DFT-LDA gives BaSr2As2 (space group P-3m1) (remark: doubtful: the cell and its end members may not have kept one structure) an energy of mixing from Sr3As2 and Ba3As2 in the P-3m1 structure of -5.866 meV/atom.